DFT results

Crystal  Symmetry  Method  Calculated smallest direct gap from G0W0 with spin-orbit coupling [eV]  Calculated minimum direct gap minus fundamental gap from G0W0 with spin-orbit coupling [eV]
Sr2Bi2O7  Imma  G₀W₀@r2SCAN (with r2SCAN's spin-orbit coupling added)  2.10  0.16
rhombohedral diantimony triselenide  -  G₀W₀@r2SCAN (with r2SCAN's spin-orbit coupling added)  0.21  0.00
bismuth sulphide  R-3m, No. 166  G₀W₀@r2SCAN (with r2SCAN's spin-orbit coupling added)  0.66  0.00
chalcopyrite MgSiN2  I-42d  G₀W₀@r2SCAN  5.76  0.23
S4Sc2Zn  Pnma, No. 62  G₀W₀@r2SCAN (with r2SCAN's spin-orbit coupling added)  3.16  0.00
ordered In0.5Al0.5Te  P3m1, No. 156  G₀W₀@r2SCAN (with r2SCAN's spin-orbit coupling added)  1.14  0.09
trilithium arsenide  P63/mmc, No. 194  G₀W₀@r2SCAN (with r2SCAN's spin-orbit coupling added)  2.96  1.29
F2HfO5Te2  Cmme, No. 67  G₀W₀@r2SCAN (with r2SCAN's spin-orbit coupling added)  5.82  0.00
Cd3S2Se  Cmc21, No. 36  G₀W₀@r2SCAN (with r2SCAN's spin-orbit coupling added)  2.17  0.00
As2SSe2  C2/m, No. 12  G₀W₀@r2SCAN (with r2SCAN's spin-orbit coupling added)  1.25  0.14
BN  R3m  G₀W₀@r2SCAN  10.35  2.32
BiTaO4  P-1  G₀W₀@r2SCAN (with r2SCAN's spin-orbit coupling added)  4.12  0.00
MgSnTe4Tl2  P4/nbm, No. 125  G₀W₀@r2SCAN (with r2SCAN's spin-orbit coupling added)  1.11  0.50
antimony dioxide  R3m, No. 160  G₀W₀@r2SCAN (with r2SCAN's spin-orbit coupling added)  3.48  0.12
Ag2HgS4Si  I-4, No. 82  G₀W₀@r2SCAN (with r2SCAN's spin-orbit coupling added)  2.16  0.20
ordered In0.5Al0.5Sb  P-4m2, No. 115  G₀W₀@r2SCAN (with r2SCAN's spin-orbit coupling added)  1.17  0.00
barium titanium trisulfide  Pnma, No. 62  G₀W₀@r2SCAN (with r2SCAN's spin-orbit coupling added)  1.11  0.00
alpha-lithium aluminium oxide  R-3m, No. 166  G₀W₀@r2SCAN  10.21  0.11
Br3Cl6Sb  P-1, No. 2  G₀W₀@r2SCAN (with r2SCAN's spin-orbit coupling added)  3.51  0.02
LiN3Si2  Pbcn, No. 60  G₀W₀@r2SCAN  7.59  0.35
NaSbSr  Pnma, No. 62  G₀W₀@r2SCAN (with r2SCAN's spin-orbit coupling added)  2.02  0.03
S4Se6W3  C2, No. 5  G₀W₀@r2SCAN (with r2SCAN's spin-orbit coupling added)  2.03  0.15
ordered In0.5Al0.5As  Pna21, No. 33  G₀W₀@r2SCAN (with r2SCAN's spin-orbit coupling added)  1.75  0.00
AgS3Ta  P31, No. 144  G₀W₀@r2SCAN (with r2SCAN's spin-orbit coupling added)  1.78  0.20
LuOCl  P4/nmm  G₀W₀@r2SCAN (with r2SCAN's spin-orbit coupling added)  7.34  0.17
In2SSe2  Cc, No. 9  G₀W₀@r2SCAN (with r2SCAN's spin-orbit coupling added)  2.15  0.00
CsSbZn  P63/mmc, No. 194  G₀W₀@r2SCAN (with r2SCAN's spin-orbit coupling added)  1.16  0.08
F12InLi3Y2  P2/c, No. 13  G₀W₀@r2SCAN (with r2SCAN's spin-orbit coupling added)  9.17  0.00
C2NF3  Pnma  G₀W₀@r2SCAN  13.29  0.00
PbF2  P63/mmc  G₀W₀@r2SCAN (with r2SCAN's spin-orbit coupling added)  6.24  0.32
Tl4SnS3  Pna21  G₀W₀@r2SCAN (with r2SCAN's spin-orbit coupling added)  1.37  0.17
Ge2SiO6  P42/mnm  G₀W₀@r2SCAN (with r2SCAN's spin-orbit coupling added)  5.67  0.00